Co4Si (space group I4/m), spins parallel; DFT-LDA; computed electronic band gap 0.00 eV
K2NiPbO4 (space group P2/m, #10), ferromagnetically ordered; r2SCAN+rVV10; largest atomic spin magnetic moment 1.675 Bohr magnetons